Zr6C5 (C2/m, no. 12), neutral boron interstitial, 33-atom cell | r²SCAN | largest shift of a host atom 0.062 Å
NbCrW2Os12 (P3m1) | MACE-MPA-0 (machine-learned potential) | volume 15 Å³ per atom
Zr2AlFe7Au2 (P21, no. 4), middle pair | r²SCAN | density of states within about 0.4 eV of the Fermi level 0.678 states/eV per atom | spin polarisation near the Fermi level -33.22 % | net spin moment of the cell 31.85 μB | largest spin moment on one atom 2.720 μB | interaction energy of the pair (negative for attraction) -0.173 eV
Mg3Pt2PdGa3(10-10) surface (P-62m, no. 189), 18.1 Å film | r²SCAN | mean distance to the nearest neighbour 2.604 Å | distance between the film's outermost nuclei 16.50 Å | shortest distance between two atoms 2.488 Å